According to r2SCAN+rVV10 on r2SCAN geometries, an extra Y atom in H-free amorphous silicon oxycarbide with 9% C (q = +1, mean over supercells) (remark: not checked against measurements; the glass is a bond-switching model; charge or spin leaves the guest in some cells; an electronic state is unsure; a lower path may be missing) has a barrier to diffuse 10 Å from its lowest-energy site of 3.45 eV.